Within DFT-PBEsol, monoclinic La₄FeNiO₈ (No. 12) (remark: doubtful: the cell and its end members may not have kept one structure) is found to have a La₂NiO₄–La₂FeO₄ mixing energy (Cmce endmembers as reference) of 2.819 meV/atom.